Formula & Space group & Case & Theory & Remark & Formation energy [eV] \\
\hline
cesium silver chloride (Cs$_{2}$AgCl$_{7}$) & C2/m & Va$_\text{Cl}$[0] center (4-fold site), 30-atom supercell, referenced to the pure elements & r2SCAN+D3(BJ) & doubtful: it includes the strain energy of another functional's geometry & 1.28 \\